cubic BeTe(110) deposited on cubic SrZrO3(100), fit 2 / r2SCAN+rVV10 / work of separation 0.749 J m⁻² / shortest distance across the interface 1.48 Å / interfacial dipole energy 2.18 eV
tetragonal ZrO2(001) on top of cubic CoAl2O4(100) / r2SCAN+rVV10 with HSE06 band edges / band offset VBM(ZrO2) − VBM(CoAl2O4) -1.02 eV / band offset CBM(ZrO2) − CBM(CoAl2O4) -0.412 eV
Ni(111) on SrO(110) (rock salt structure) / r2SCAN+rVV10 (remark: this method failed a lab check: a work of adhesion's change between two substrates) / work of separation 1.52 J m⁻² / Wad (capped at 2γ_metal) 1.52 J m⁻² / contact angle 113 deg
P63/mmc Sc2O2S(0001) on P-3c1 Mg4Nb2O9(0001) / r2SCAN+rVV10 with HSE06 band edges / band offset VBM(Sc2O2S) − VBM(Mg4Nb2O9) 0.914 eV / band offset CBM(Sc2O2S) − CBM(Mg4Nb2O9) -1.09 eV
cubic IrP3(100) on top of cubic Cu3TaS4(100) / r2SCAN+rVV10 with HSE06 band edges / band offset VBM(IrP3) − VBM(Cu3TaS4) 1.25 eV / band offset CBM(IrP3) − CBM(Cu3TaS4) -0.901 eV
2D heterostructure GaSe/BiI3 / r2SCAN+rVV10 with HSE06 band edges / band offset CBM(GaSe) − CBM(BiI3) 1.29 eV
2D heterostructure PtSeTe/WSSe / HSE06 with r2SCAN's spin-orbit shift / calculated energy gap of WSSe 1.90 eV / calculated energy gap of PtSeTe 1.13 eV
monoclinic NiTeO4 (P21/c), (10-1) slab / r2SCAN meta-GGA / specific surface energy 1.13 J m⁻²